Computed values

HSE06 on r²SCAN geometries predicts that a Zn atom (bonded to 4 O; 2.56 Å from the defect) at interstitial H (charge +1; as a hydroxyl; nearest metals Zn at 2.6 Å, In at 2.6 Å, In at 2.6 Å, Zn at 3.0 Å and Ga at 3.0 Å) in In-Ga-Zn oxide (amorphous, 2:1:1 metal atomic ratio) (remark: such values missed their lab check; a learned potential made the glass; the sign means little, as η is near 1) has a quadrupole coupling C_Q of ⁶⁷Zn of 30.9 MHz.
r²SCAN gives the beryllium–oxygen complex (BeGa–ON) in wurtzite GaN (charge 0, C3v symmetry, local vibrational mode: the 3rd highest of 4, 2-fold degenerate, in a phonon gap) (remark: its lab check passed, but had no case like this) an isotope shift of the harmonic wavenumber (¹⁸O in place of ¹⁶O at the defect's O) of -4.1 cm-1.